MgZn2S3 in I-4m2, No. 119 | HSE06@PBE | computed smallest direct gap 3.652 eV